Computed values

FeTe (P63/mmc) by PBEsol → D_calc 8.104 g/cc, mean nearest-neighbor separation 2.524 Å, lattice parameter a 3.979 Å, unit-cell edge length c 10.96 Å, mean bond length between the Fe site and its 6 nearest neighbours 2.612 Å; vs lab value: FeTe (tetragonal, P4/nmm): density 6.8 g/cm³ (298 K)